{"formula": "ferroelectric orthorhombic hafnium dioxide", "case": "Si dopant on a Hf site complexed with a Mg dopant on a Hf site, charge -3, spin 1/2, about C1 symmetry, nucleus: O with 3 Hf at 2.04 to 2.14 Å, 2.82 Å from the atom with the most spin", "xc": "DD-PBE0 on HSE06 geometries", "remark": "the electron may be partly the host's own", "isotropic ¹⁷O HFCC [MHz]": -22.9, "¹⁷O anisotropic HFCC A_aniso (A∥ = A_iso + 2A_aniso) [MHz]": -3.26, "eQV_zz/h at the ¹⁷O nucleus [MHz]": 1.66, "net spin within the atom's Voronoi cell [electrons]": 0.039}
{"formula": "alpha-aluminium oxide", "sg": "R-3c, No. 167", "case": "La dopant on an Al site complexed with a Ge dopant on an Al site, charge +2, spin 1/2, about C1 symmetry, nucleus: O with 4 Al at 1.88 to 2.24 Å and 1 O at 2.09 Å, with the most spin", "xc": "DFT-HSE06", "isotropic ¹⁷O HFCC [MHz]": -58.5, "¹⁷O anisotropic HFCC A_aniso (A∥ = A_iso + 2A_aniso) [MHz]": -88.4, "eQV_zz/h at the ¹⁷O nucleus [MHz]": -8.79, "quadrupole asymmetry parameter": 0.37, "net spin within the atom's Voronoi cell [electrons]": 0.537, "local s-channel spin population (PAW-sphere projection) [electrons]": 0.011}
{"formula": "beta-gallia", "case": "S dopant on an O site, charge +1, spin 1/2, on the O site with 3 Ga at a mean 1.91 Å, about C1 symmetry, nucleus: O with 4 Ga at 1.89 to 2.12 Å, 2.92 Å from the atom with the most spin", "xc": "PBEsol on HSE06 geometries", "remark": "this charge is never the stable one", "isotropic ¹⁷O HFCC [MHz]": -10.4, "¹⁷O anisotropic HFCC A_aniso (A∥ = A_iso + 2A_aniso) [MHz]": -5.23, "eQV_zz/h at the ¹⁷O nucleus [MHz]": -2.10, "net spin within the atom's Voronoi cell [electrons]": 0.032}
{"formula": "monoclinic ZrO2", "sg": "P21/c", "case": "Ge on Zr's site next to Si on Zr's site, charge +1, spin 1/2, about C1 symmetry, nucleus: O with 1 Si at 1.67 Å and 2 Zr at 2.44 to 2.61 Å, 2.14 Å from the atom with the most spin", "xc": "PBEsol on HSE06 geometries", "isotropic ¹⁷O HFCC [MHz]": -50.8, "¹⁷O anisotropic HFCC A_aniso (A∥ = A_iso + 2A_aniso) [MHz]": -60.1, "eQV_zz/h at the ¹⁷O nucleus [MHz]": 6.08, "net spin within the atom's Voronoi cell [electrons]": 0.381}
{"formula": "HfZrO4", "sg": "Pc", "case": "La on Zr's site next to W on Hf's site, polar orthorhombic phase, Hf and Zr in alternate (001) planes, charge -3, spin 1, about C1 symmetry, nucleus: O with 1 Hf at 2.06 Å, 1 W at 2.11 Å, 1 Zr at 2.12 Å and 1 La at 2.65 Å, 2.11 Å from the atom with the most spin", "xc": "r2SCAN on HSE06 geometries", "remark": "in a test radical the isotropic part was over 25% off the all-electron value", "isotropic ¹⁷O HFCC [MHz]": -2.56, "¹⁷O anisotropic HFCC A_aniso (A∥ = A_iso + 2A_aniso) [MHz]": 2.46}
{"formula": "argutite (germanium oxide)", "case": "Hg dopant on a Ge site, charge -1, spin 1/2, about D2h symmetry, nucleus: O with 2 Ge at 1.83 to 1.85 Å and 1 Hg at 2.09 Å, 2.09 Å from the atom with the most spin, mean of 4 alike", "xc": "DFT-HSE06", "isotropic ¹⁷O HFCC [MHz]": -60.4, "¹⁷O anisotropic HFCC A_aniso (A∥ = A_iso + 2A_aniso) [MHz]": -28.4, "eQV_zz/h at the ¹⁷O nucleus [MHz]": 8.69, "quadrupole asymmetry parameter": 0.29, "net spin within the atom's Voronoi cell [electrons]": 0.162, "local s-channel spin population (PAW-sphere projection) [electrons]": 0.008}